Ti₄Nb₄Mo₇Pb (Cmmm), dopant pair: middle by r²SCAN → closest separation of the Pb atom pair 4.523 Å